First-principles data

transition-state theory on r²SCAN+rVV10 run on individual Cu adatom on Ag(111) at +1.5% (tensile) in-plane biaxial strain (remark: not checked against measurements) finished: rate per path of hopping in the easiest direction (25 °C) = 7.9e+10 s⁻¹
PBEsol ΔSCF on HSE06 geometries run on (001) silicon with HfO₂ over an interlayer of SiO₂, O atom (bonded to 1 Si at 1.57 Å and 1 Hf at 1.99 Å with an angle of 127°; 2.5 Å from the defect's centre; 0.3 Å into the amorphous HfO2 from the SiO2/HfO2 interface nearest the channel's upper face) at an O vacancy (charge 0; 2.7 Å into the amorphous HfO2 from the SiO2/HfO2 interface nearest the channel's upper face) in a stack (remark: atoms' shifts narrowly missed their lab check; one small model of the interface; a final state kept from drawing electrons into an empty level; includes this model's interface dipole) finished: core-level O 1s binding-energy shift (relative to the mean line inside the amorphous SiO2 on the channel's upper face without the defect) = -1.46 eV, initial-state part of the O 1s shift (relative to the mean line inside the amorphous SiO2 on the channel's upper face without the defect) = -0.85 eV, final-state (screening) part of the O 1s shift (relative to the mean line inside the amorphous SiO2 on the channel's upper face without the defect) = -0.61 eV
DFT (r2SCAN) run on non-crystalline In-Zn oxide of metal composition In:Zn = 1:5, metal atom (of those within 4 Å) whose 1s level changes most at interstitial H (charge +1) (remark: such values missed their lab check; a learned potential made the glass; some sites include a lasting rearrangement of the glass) finished: size of the quadrupole coupling C_Q of ⁶⁷Zn (mean over 25 sites where that is Zn) = 25.4 MHz, size of the quadrupole coupling C_Q of ⁶⁷Zn (lowest of 25 sites where that is Zn) = 11.3 MHz, size of the quadrupole coupling C_Q of ⁶⁷Zn (highest of 25 sites where that is Zn) = 58.0 MHz, scatter (1σ) of the size of the quadrupole coupling C_Q of ⁶⁷Zn (over 25 sites where that is Zn) = 14.2 MHz, size of the quadrupole coupling C_Q of ⁶⁷Zn (mean over the 3 sites where it's bonded to 3 O) = 54.8 MHz, size of the quadrupole coupling C_Q of ⁶⁷Zn (mean over the 21 sites where it's bonded to 4 O) = 21.1 MHz
HSE06-D3//r²SCAN+rVV10 run on GaMe3 adsorbed on GaN(0001), with H on three in four of the top Ga atoms, molecular adsorbate, areal density 0.95 nm⁻² (remark: not checked against measurements; the slab has an unscreened polarization field; at best metastable, as a reacted form is lower in r2SCAN+rVV10; a bond of the surface opens) finished: adsorption energy (negative if bound) = -1.33 eV